With a thermal average over PBEsol's bands (fitted to HSE06's, with spin-orbit coupling), we obtain for zinc-blende GaP [F-43m] (carriers: holes) a valence-band conductivity effective mass based on HSE06 bands of 0.494 mₑ.
Calculations on KLiTe [No. 129] (carriers: holes) with a thermal average over PBEsol's bands (fitted to HSE06's, with spin-orbit coupling) yield a valence-band conductivity effective mass based on HSE06 bands of 0.891 mₑ.
Calculations on H3Li2Na [No. 36] (carriers: holes) with a thermal average over PBEsol's bands (fitted to HSE06's) yield a valence-band conductivity effective mass based on HSE06 bands of 1.885 mₑ.